Simulation summary

1. LiSc(CO3)2 (R-3, rhombohedral): r²SCAN effective mass of conduction electrons within the a–b plane 1.9 m0, electron mass parallel to the c-axis 4.8 m0
2. C5H15B10IO2 (P-1, triclinic): r²SCAN+rVV10 m_e* at 5° from [110] 4.2 m0, electron effective mass at 24° from the normal to the bc plane 7.1 m0